Calculated properties

* Cu₃Ge₄TcO₁₂ (R3̄): r2SCAN meta-GGA largest atomic moment 1.58 μB, magnetisation 0.00 T, lead of parallel spins over the best other order -76.5 meV per magnetic atom
* Cd2VO4 (P42/ncm): r²SCAN+U largest atomic moment 0.78 μB, magnetisation 0.00 T, lead of parallel spins over the best other order -34 meV per magnetic atom
* NiFe₂O₄ (C2): r²SCAN+U largest atomic moment 3.96 μB, magnetisation 0.25 T, lead of parallel spins over the best other order -114 meV per magnetic atom; vs experiment: NiFe2O4 (Fd-3m): ordered moment 4.73 μB (for Fe, octahedral site, neutron diffraction); NiFe2O4 (trevorite, Fd-3m): saturation magnetisation 0.339 T
* Cr₂SbO₆ (P4₂/mnm): r²SCAN+U largest atomic moment 2.16 μB, magnetisation 0.63 T, size of the spin polarisation at Fermi level 100 %, lead of parallel spins over the best other order 25.4 meV per magnetic atom
* Li₄Ni₃F₁₂ (R3̄): r2SCAN meta-GGA (remark: the magnetic order is undecided) largest atomic moment 1.73 μB, magnetisation 0.25 T, lead of parallel spins over the best other order 1 meV per magnetic atom
* TiFeCoGe (P4/nmm): r2SCAN meta-GGA largest atomic moment 1.43 μB, magnetisation 0.01 T, size of the spin polarisation at Fermi level 2 %, lead of parallel spins over the best other order -13 meV per magnetic atom
* Mn₂Ga₂S₅ (P3̄m1): r²SCAN+rVV10 largest atomic moment 4.26 μB, magnetisation 0.00 T, lead of parallel spins over the best other order -61 meV per magnetic atom
* Mn₂TiGa (Fm3̄m): r2SCAN meta-GGA largest atomic moment 3.21 μB, magnetisation 0.98 T, size of the spin polarisation at Fermi level 26 %
* YGa (Pnma): r2SCAN meta-GGA largest atomic moment 0.09 μB, magnetisation 0.06 T, size of the spin polarisation at Fermi level 38 %, lead of parallel spins over the best other order 10 meV per magnetic atom
* TlFeSbBr₆ (P1̄): r²SCAN+rVV10 (remark: the magnetic order is undecided) largest atomic moment 3.57 μB, magnetisation 0.16 T, lead of parallel spins over the best other order 0.0 meV per magnetic atom
* Gd₄BiO₄Br (Cmmm): r²SCAN+rVV10 largest atomic moment 6.85 μB, magnetisation 0.00 T, lead of parallel spins over the best other order -7 meV per magnetic atom
* TiFe3Co8Al4 (R-3m): r2SCAN meta-GGA largest atomic moment 2.97 μB, magnetisation 1.01 T, size of the spin polarisation at Fermi level 90 %, lead of parallel spins over the best other order 11 meV per magnetic atom
* K₃MnH₅ (I4/mcm): r²SCAN+rVV10 largest atomic moment 3.39 μB, magnetisation 0.00 T, lead of parallel spins over the best other order -25 meV per magnetic atom
* LiMn2GeN (P4/mmm): r2SCAN meta-GGA largest atomic moment 3.07 μB, magnetisation 0.00 T, size of the spin polarisation at Fermi level 0.0 %, lead of parallel spins over the best other order -122 meV per magnetic atom
* Mn₂O₃(OH) (P2₁): r²SCAN+U largest atomic moment 3.22 μB, magnetisation 1.33 T, size of the spin polarisation at Fermi level 100 %, lead of parallel spins over the best other order 46.6 meV per magnetic atom
* NiSnWO6 (P312): r²SCAN+U largest atomic moment 1.75 μB, magnetisation 0.00 T, lead of parallel spins over the best other order -2 meV per magnetic atom